formula & functional & remark & result \\
\hline
P4/mmm TiAlN2(001) [rock salt (100)] on P6/mmm HfB2(10-11) & r2SCAN+rVV10 & - & separation work 3.33 J/m^2; closest atomic contact across the interface 2.20 Å; Φ(TiAlN$_2$) − Φ(HfB$_2$) -2.74 eV \\
monolayer InSe on Os(0001) & r2SCAN+rVV10 & the sheet didn't stay whole & unrelaxed work of separation W$_{sep}$ 2.464 J/m^2; interlayer spacing at the contact 2.295 Å; work function Φ of the contact 5.523 eV; E$_{vac}$(with sheet) − E$_{vac}$(without sheet) -0.249 eV \\
tetragonal CuAl$_2$(110)/ReO3-type ScF$_3$(100) & r2SCAN+rVV10 & - & closest atomic contact across the interface 1.77 Å; potential step due to the interface dipole 0.06 eV \\
Pb(111) in contact with TaN-terminated ε-TaN-structured TaN(11$\bar{2}$1) & r2SCAN+rVV10 & - & ideal work of separation (W$_{sep}$) 1.57 J/m^2; min(W$_{sep}$, 2γ_metal) 0.93 J/m^2; wetting angle 0 degrees; metal–substrate distance 2.36 Å \\
Pm-3m ScPt(110) on I41/amd ZrSiO4(110) & r2SCAN+rVV10 & this method failed a lab check: work of separation & separation work 1.31 J/m^2 \\
CrB-type TaB(010)/tetragonal KAlF$_4$(001) & r2SCAN+rVV10 & - & closest atomic contact across the interface 3.19 Å; potential step due to the interface dipole 0.55 eV \\
4H SiC(10$\bar{1}$0) covered by hexagonal SrPd$_5$(11$\bar{2}$1) & r2SCAN+rVV10 with HSE06 band edges & this method failed a lab check: a barrier's change between two metals on one substrate & electron barrier height 1.86 eV; hole barrier height 1.29 eV \\
CuAu(101) in contact with CaMoO$_4$(112) & r2SCAN+rVV10 & - & metal–substrate distance 1.76 Å \\
tetragonal ZnSiAs$_2$(110) with a tetragonal InGaP$_2$(100) [zincblende (110)] overlayer & r2SCAN+rVV10 & not checked against measurements & valence band lineup (InGaP$_2$ measured from ZnSiAs$_2$) -0.22 eV; conduction band lineup (InGaP$_2$ measured from ZnSiAs$_2$) -0.16 eV \\
cubic BaMoO$_3$(100)/cation-ordered rock-salt Li$_3$NbO$_4$(100) & r2SCAN+rVV10 & this method failed a lab check: work of separation & separation work 2.10 J/m^2 \\
Ni(001) in contact with NaCl(001) & r2SCAN+rVV10 & - & metal–substrate distance 2.57 Å \\
I4/mcm TlInSe2(211) on P42/mnm GeO2(110) & r2SCAN+rVV10 & - & separation work 0.72 J/m^2; closest atomic contact across the interface 2.22 Å; potential step due to the interface dipole -0.90 eV \\
cubic AlP(110) with a HfO$_2$(010) [Pbca] overlayer & r2SCAN+rVV10 with HSE06 band edges & - & valence band lineup (HfO$_2$ measured from AlP) -3.34 eV; conduction band lineup (HfO$_2$ measured from AlP) 0.40 eV \\
pyrite-type PtAs$_2$(110) covered by rhombohedral NiS(02$\bar{2}$1) & r2SCAN+rVV10 with HSE06 band edges & this method failed a lab check: a barrier's change between two metals on one substrate & electron barrier height 0.24 eV \\
F-43m GaP(111)B on P-3m1 La2O3(0001) & r2SCAN+rVV10 with HSE06 band edges & - & valence band lineup (GaP measured from La$_2$O$_3$) 1.92 eV; conduction band lineup (GaP measured from La$_2$O$_3$) -1.15 eV \\
AlGaAs$_2$(001)–PdBi$_2$ interface & DFT (r2SCAN) & - & interfacial energy per unit area (γ$_{int}$) 0.75 J/m^2 \\
P-4m2 InGaSb2(100) [zincblende (110)] on Pbam Bi2Al4O9(010) & r2SCAN+rVV10 with HSE06 band edges & - & valence band lineup (InGaSb$_2$ measured from Bi$_2$Al$_4$O$_9$) 3.01 eV; conduction band lineup (InGaSb$_2$ measured from Bi$_2$Al$_4$O$_9$) -0.74 eV \\
AlN(0001)–YS interface & r2SCAN with HSE06 band edges & this method failed its lab check & electron barrier height 1.76 eV; hole barrier height 3.85 eV \\
I4/mmm Y2BiO2(103) on Pnma CuSbS2(001) & r2SCAN+rVV10 with HSE06 band edges & this method failed a lab check: a barrier's change between two metals on one substrate & electron barrier height 0.41 eV; hole barrier height 1.23 eV \\
F-43m AlAs(110) on I-42d CdSnP2(110), fit 4 & r2SCAN+rVV10 & this method missed its lab check & valence band lineup (AlAs measured from CdSnP$_2$) -0.32 eV; conduction band lineup (AlAs measured from CdSnP$_2$) 0.52 eV \\
hexagonal Pt$_2$B(10$\bar{1}$0)/tetragonal AlInP$_2$(100) [zincblende (110)] & r2SCAN+rVV10 & this method failed a lab check: work of separation & separation work 2.12 J/m^2 \\
PtAl2 on AlSb(001) & r2SCAN with HSE06 band edges & this method failed its lab check & electron barrier height 0.69 eV; hole barrier height 0.88 eV \\
amorphous SiO2/largely crystalline HfO2 with an oxide layer of 50% Ba and 50% V & DFT (r2SCAN) & a learned potential made the glass & ΔV$_{th}$ -0.621 V; added thickness 3.325 Å; energy difference ΔE per cation relative to the parent oxide crystal -1.246 eV \\
Pt(111) in contact with CaWO$_4$(112) & r2SCAN+rVV10 & - & metal–substrate distance 1.90 Å \\